(10-10) 180° domain wall in wurtzite MgSe, IDB* (zigzag) inversion domain wall, biaxial strain -3% normal to the polar axis | r2SCAN+rVV10 (remark: this method missed its lab check) | dilation across the domain wall 7 pm